DFT results

compound & symmetry & theory & result \\
\hline
Mg2CdSe3 & Cc, #9 & r2SCAN+rVV10 & lattice thermal conductivity along a at 300 K by the Boltzmann equation in r2SCAN 5.64 W/(m K); lattice thermal conductivity along b at 300 K by the Boltzmann equation in r2SCAN 4.95 W/(m K); lattice thermal conductivity along c at 300 K by the Boltzmann equation in r2SCAN 5.48 W/(m K); free path beyond which half of the heat is carried at 300 K by the Boltzmann equation in r2SCAN 122.0 nm; mean lattice thermal conductivity with one isotope of each element at 300 K by the Boltzmann equation in r2SCAN 5.43 W/(m K); share of the heat-carrying phonons' scattering that is by four-phonon collisions at 300 K by the Boltzmann equation in r2SCAN 16.0 % \\
Ra2Cu3O5 & Cmmm, #65 & r2SCAN+U & net magnetic moment 0.00 μB per atom \\